At the hybrid DFT (HSE06) level, a Si dangling bond (backed by three Si) with N in place of the Si near the interface of SiO2 on Si(001) (0.8 Å into the Si from interface 2) (remark: one site in one model; shallow levels aren't counted) shows a stable charge across the gap of Si of 0.00 e.